DFT results

| crystal | space group | system | experiment | functional | remark | result |
|---|---|---|---|---|---|---|
| Mg2CdZnO4 | P3m1, #156 | chlorine atom occupying an oxygen lattice site (next to 1 Mg and 3 Zn), 25% Cl-doped | - | PBEsol | - | calculated largest energy gap near the Fermi level 0.263 eV; calculated electronic gap between occupied and empty levels 0.000 eV |
| Na3Ag2Cl5 | Immm, #71 | - | - | r2SCAN | - | CBM effective mass 0.39 m0 |
| hexagonal ZnTe (11-20) | P63mc, #186 | 12.8 Å thick layer | ZnTe (phase not stated): ionisation energy 5.76 eV (photothreshold) | AM05 | - | ionisation energy 5.18 eV |
| Mo4Se5Te3 | P3m1, #156 | antimony atom occupying a tellurium lattice site (site 2 of 3), 1/9 substitution | - | PBE+D3(BJ) | doubtful | total spin moment per cell 0.058 Bohr magnetons; highest spin moment of any atom 0.007 Bohr magnetons |